DFT results

formula & space group & theory & calculated electronic band gap [eV] \\
\hline
BrMgSbTe2 & C2/m, monoclinic & DSH & 1.92 \\